DFT results

α-cristobalite SiO2(101) with 4.9 single silanols per nm², reaction O-SiMe3* + H → O-SiMe2(CH2)* + H2 (hydrogen abstraction by a radical; following O-H* + SiMe3(NMe2) → O-SiMe3* + HNMe2; the grafted Si is bonded to one O of the surface), 1.63 nm² cell by rev-vdW-DF2//r2SCAN+rVV10 (remark: not checked against measurements) -> activation energy from the adsorbed state 0.16 eV, E_TS − E(separated reactants) 0.13 eV, ΔE‡_rev (adsorbed products) 0.38 eV, effective energy barrier including the desorption step (largest climb from any state to any later state) 0.16 eV
Si(100) (2×1) reconstructed surface with every dimer atom capped by one H, reaction Si-H* + Hf(MeCp)2Me(OMe) → Si-Hf(MeCp)2Me* + MeOH (Hf(MeCp)2Me(OMe) = methoxo(methyl)bis(methylcyclopentadienyl)hafnium), 1.18 nm² cell by optB88-vdW//r2SCAN+rVV10 (remark: r2SCAN+rVV10 missed its lab check on barriers; a lower path may exist; the saddle may be that of another motion) -> activation barrier from the adsorbed state 1.48 eV, energy of the transition state with respect to the separated reactants 0.57 eV